Task: estimate the GGA-PBEsol result for a calcium-on-indium substitution in antiperovskite InNTi₃ (substituted fraction x = 1/8).
Answer: substitution energy E_sub 2.77 eV